First-principles data

Calculations on hexagonal ordered Zr1.5Ti1.5Sn in No. 187 (1 + 1 superlattice) with r²SCAN yield a volume per atom of 20.2 Å³/atom.

Calculations on tetragonal intermetallic NiZnGa in No. 131 with WC yield a volume per atom of 14.7 Å³/atom.

Calculations on tetragonal silver aluminum iron sulfide Ag2AlFeS4 in No. 82 with PBEsol yield a volume per atom of 20.4 Å³/atom.

Calculations on rhombohedral CdHgSeS in No. 166 (4 + 4 superlattice) with PBEsol yield a volume per atom of 21.3 Å³/atom.

Calculations on hexagonal intermetallic TiNbPd4Al2 in No. 187 (1 + 1 superlattice) with PBEsol yield a volume per atom of 15.7 Å³/atom.

Calculations on CrB-type YGe with PBEsol yield a volume per atom of 22.0 Å³/atom.

Calculations on Zr2Ge in I4/mcm with r²SCAN yield a volume per atom of 20.0 Å³/atom.

With r²SCAN, we obtain for rhombohedral ordered In2Se0.5S0.5 in No. 160 (1 + 1 superlattice) a volume per atom of 26.4 Å³/atom.

Calculations on tetragonal intermetallic HfPd2Cu in No. 123 with r²SCAN yield a volume per atom of 15.4 Å³/atom.

With GFN1-xTB (tight binding), we obtain for Bi4TeSeS in R-3m (2 + 2 superlattice) (remark: doubtful: it relaxed to a cell whose proportions differ from the given one's by over 8%) a volume per atom of 27.7 Å³/atom.

Calculations on rhombohedral Hg2Cd2S2TeSe in No. 160 (2 + 2 superlattice) with MACE-MPA-0 (machine-learned potential) yield a volume per atom of 30.2 Å³/atom.

With r²SCAN, we obtain for rhombohedral intermetallic Rh2PtAl4 in No. 166 a volume per atom of 14.8 Å³/atom.

Calculations on hexagonal intermetallic Mg2PdAl in No. 194 with EAM (force field) yield a volume per atom of 20.1 Å³/atom.

Calculations on orthorhombic intermetallic Pd5Pt5Ru2 in No. 47 (1 + 1 superlattice) with PBEsol yield a volume per atom of 14.5 Å³/atom.

With r²SCAN, we obtain for monoclinic intermetallic Mg2Rh2Ga3 in No. 12 a volume per atom of 16.6 Å³/atom.

Calculations on orthorhombic intermetallic MoFe3 in No. 63 with r²SCAN (remark: doubtful) yield a volume per atom of 12.6 Å³/atom.

Calculations on monoclinic ordered CoSi0.5Ge0.5 in No. 6 (4 + 4 superlattice) with PBEsol yield a volume per atom of 12.2 Å³/atom.

With SevenNet-0 (machine-learned potential), we obtain for monoclinic Nb2V2CrMoAl2 in No. 6 (1 + 1 superlattice) a volume per atom of 15.2 Å³/atom.

Calculations on trigonal intermetallic YLu in No. 164 (2 + 2 superlattice) with HSE06 yield a volume per atom of 32.1 Å³/atom.

With SevenNet-0 (machine-learned potential), we obtain for tetragonal intermetallic Zr3Ru2Ir in No. 123 a volume per atom of 17.9 Å³/atom.

With PET-OMat-S (machine-learned potential), we obtain for tetragonal gold silver sulfide AuAg2S2 in No. 139 a volume per atom of 21.6 Å³/atom.

With SevenNet-0 (machine-learned potential), we obtain for tetragonal intermetallic AuAlZn in No. 129 (3 + 3 superlattice) a volume per atom of 18.8 Å³/atom.

Calculations on tetragonal magnesium aluminum selenide MgAl2Se4 in No. 111 with r²SCAN yield a volume per atom of 25.2 Å³/atom.

With r2SCAN+rVV10, we obtain for Zr2V3W in R-3m a volume per atom of 16.8 Å³/atom.

With PBEsol, we obtain for rhombohedral Cs2Pb2AsP in No. 160 (1 + 1 superlattice) a volume per atom of 35.6 Å³/atom.

Calculations on trigonal potassium sodium ytterbium selenide KNaYb2Se4 in No. 164 (2 + 2 superlattice) with r²SCAN yield a volume per atom of 26.5 Å³/atom.

Calculations on monoclinic Cu4Ge2TeSSe4 in No. 8 (2 + 2 superlattice) with rSCAN yield a volume per atom of 21.8 Å³/atom.

Calculations on tetragonal cerium zirconium sulfide CeZrS4 in No. 129 (2 + 2 superlattice) with MS-PBEl yield a volume per atom of 22.1 Å³/atom.

Calculations on cubic intermetallic TaW3 in No. 225 with EAM (force field) yield a volume per atom of 16.3 Å³/atom.

With r²SCAN, we obtain for trigonal In2Ga2N3As in No. 156 a volume per atom of 16.1 Å³/atom.

Calculations on orthorhombic ordered Mg0.5Cd0.5At2 in No. 17 (2 + 2 superlattice) with PET-MAD-S 1.6 (machine-learned potential) (remark: doubtful: it relaxed to a cell whose proportions differ from the given one's by over 8%) yield a volume per atom of 44.2 Å³/atom.

With PET-OMat-S (machine-learned potential), we obtain for Ta2Rh2Cu2Ni3Pt3 in R3m (1 + 1 superlattice) a volume per atom of 14.2 Å³/atom.